- bare NiSi(010), in the setting Pnma, whose b is the shortest axis, I atom (bonded to Si, and to 2 Ni of the surface) of intact adsorbed SiI4, coverage 0.89 per nm²: r2SCAN ΔSCF on r2SCAN+rVV10 geometries (remark: not checked against measurements; the thin slab distorts; the surface is metastable, as it has a lower form; partly dissociated, with a bond stretched by over 18%; at best metastable, as a reacted form is lower) ΔBE(I 3d5/2) vs. I bonded to Si in SiI4(g) (adsorbate-free surface work function Φ added) -2.35 eV, I 3d5/2 BE shift, initial-state part (adsorbate-free surface WF added, reference: I bonded to Si in gas-phase SiI4) 0.24 eV, I 3d5/2 BE shift due to final-state effects, referenced to I bound to Si in SiI4 vapor (WF of the adsorbate-free surface added to the BE) -2.59 eV
- HfO2(-111) (monoclinic, hydroxylated, 2.3 terminal OH nm⁻² + 2.3 bridging OH nm⁻²), I atom (in I3Si; bonded to Si; one of 2 alike) of reacted SiI4 (split into I3Si (on Hf and O) and I (on Hf)), θ = 0.76 nm⁻²: HSE06 ΔSCF on r2SCAN+rVV10 geometries (remark: not checked against measurements; other products may be lower) I 3d5/2 binding energy minus that of I bonded to Si in gaseous SiI4 -0.93 eV